Computed values

KBe2BO3F2 (space group R32), -2.25% biaxial strain in the (10-10) plane by DFT (PBEsol) → static k value 5.5
La$_{2}$Ba$_{2}$O$_{2}$SeS$_{2}$ (space group C2/m) by TM → mean atomic volume 26.1 A^3/atom